bare In0.5Ga0.5As(110), etch step *Ga + *AsH2 + HF(g) → *Ga-F + AsH3(g) (HF turning AsH2 into AsH3, with its F going to Ga; once the site has reacted with 2 HF), 1.46 nm² cell | rev-vdW-DF2//r2SCAN+rVV10 (remark: not checked against measurements; a better way to the gas may need less; a higher saddle may lie on the way; the alloy is an ordered stand-in; the saddle covers only a later part of the step) | overall barrier height (greatest energy of any state above any preceding one, desorption steps included): 1.07 eV
H/Ge(100)-(2×1) with H-Ge-Ge-H dimers, etch step (*Ge)2(*GeH)Ge• + F2(g) → (*Ge)2(*GeH)GeF + F(g) (the dangling bond taking F from F2), 1.28 nm² supercell | rev-vdW-DF2//r2SCAN+rVV10 (remark: r2SCAN+rVV10 missed its lab check on barriers; no saddle was found; other bonds change too; semilocal DFT tends to lower or remove radicals' barriers) | overall barrier height (greatest energy of any state above any preceding one, desorption steps included): 3.54 eV
(10-10)-oriented AlN functionalized with a single NH2 at every surface Al site and a single H at every surface N site, reaction N-AlMeCl* + H → N-AlMe* + HCl (ligand's removal by a hydrogen atom; following N-H* + AlMe2Cl → N-AlMeCl* + CH4; the grafted Al is bonded to one N and one NH2 of the surface), 0.93 nm² surface cell | RPBE//r2SCAN+rVV10 (remark: not checked against measurements; a lower path may exist; includes a rearrangement after desorption; no saddle was found) | overall kinetic barrier (largest E_later − E_earlier over all pairs of states, counting desorption): 1.05 eV
fluorinated wurtzite ZnO(10-10), with 11.9 F per nm², ligand transfer F* + CH3COCl → Cl* + CH3COF, which hands Cl to a top Zn atom (originally bonded to 4 F and 1 O), 1.34 nm² cell | RPBE//r2SCAN+rVV10 (remark: r2SCAN+rVV10 missed its lab check on barriers; a higher saddle may lie on the way; a more strongly bound state lies off this path; the barrier may be largely the molecule's release from another site; the surface is metastable, as it has a lower form) | overall barrier height with desorption, max(Ej − Ei) for state j after state i: 1.16 eV
inward diffusion of N at the stepped Mo(321) surface, the most weakly bound atom of an adsorbed layer of 10.8 N atoms/nm² (6 per cell), with the others left on the surface, from its most stable site up to 2.15 Å deep to that 2.15 to 4.3 Å deep | BEEF-vdW on rescaled rev-vdW-DF2 geometries (remark: not checked against measurements; metastable, as a structure with another adatom moved lies lower; a whole plane shifted sideways, so it may depend on the slab's size) | ZPE-uncorrected overall barrier: 1.75 eV
inward diffusion of O at the Ru(10-11) surface, 1.5 O atoms/nm², from its most stable site up to 2.15 Å deep to that 2.15 to 4.3 Å deep | r2SCAN+rVV10 on rescaled rev-vdW-DF2 geometries (remark: the same calculation in rev-vdW-DF2 missed its lab check) | ZPE-uncorrected overall barrier: 2.38 eV
inward diffusion of P at the Si/Ti-terminated Ti5Si3(0001) surface, 2.1 P atoms/nm², from its most stable site up to 2.15 Å deep to that 2.15 to 4.3 Å deep | RPBE on rescaled rev-vdW-DF2 geometries (remark: not checked against measurements) | ZPE-uncorrected overall barrier: 3.42 eV
out-diffusion of H toward the ferromagnetic Ni(111) surface, weakest-bound of 5 H adatoms per supercell (10.5 atoms/nm²), from its preferred site 2.15 to 4.3 Å below the surface to its preferred subsurface site in the top 2.15 Å, others still adsorbed | BEEF-vdW on rescaled rev-vdW-DF2 geometries (remark: not checked against measurements) | ZPE-uncorrected overall barrier: 0.42 eV
outward diffusion of B at the Al-terminated γ-TiAl(110) surface, indices of the four-atom cell, 1.5 B atoms/nm², from its most stable site up to 2.15 Å deep to that on the surface | r2SCAN+rVV10 on rescaled rev-vdW-DF2 geometries (remark: not checked against measurements; the slab may have a lower magnetic state) | ZPE-uncorrected overall barrier: 1.89 eV
Ta(110) with 7.3×10¹⁴ cm⁻² F adsorbed on the terrace, etch step *TaOF + *F → TaOF2(g) (the Ta is an adatom, and takes F from the terrace), surface unit cell of 1.23 nm² | RPBE//r2SCAN+rVV10 (remark: not checked against measurements; a higher saddle may lie on the way; the open-shell product is less sure) | overall barrier height with desorption, max(Ej − Ei) for state j after state i: 3.15 eV
bixbyite In2O3(111) with a bridging hydroxyl coverage of 3.4 OH/nm², reaction OH* + aniline → NHPh* + H2O (surface group's replacement), surface cell area 1.78 nm² | rev-vdW-DF2//r2SCAN+rVV10 (remark: not checked against measurements; a higher saddle may lie on the way; the path ends above the lowest product, and the step's own rise may be far lower; the product isn't quite the equation's) | overall kinetic barrier for reaction and desorption (largest cumulative climb between any state and a later one): 1.73 eV
Si(100)-2×1 fully terminated by H–Si–Si–H dimers, reaction Si-H* + Cu(hfac)(vtms) → Si-Cu(vtms)* + Hhfac (ligand exchange on a hydrogen-ended surface; vtms = vinyltrimethylsilane), 1.18 nm² surface cell | rev-vdW-DF2//r2SCAN+rVV10 (remark: not checked against measurements) | overall kinetic barrier (largest E_later − E_earlier over all pairs of states, counting desorption): 1.39 eV